crystal & symmetry & system & theory & result \\
\hline
MgGeN2 & R3m & +0.75% biaxial strain in the (0001) plane & DFT (PBEsol) & compression modulus 132 GPa \\
B20 PtAl & P213 & at 2.5 GPa & DFT-LDA & volume per atom 14.0 Å^3/atom \\